crystal; symmetry; method; inserted Li per f.u.
K₃U₄O₁₂; Im-3m, cubic; the filling of voids (a learned potential's choice of filling); 1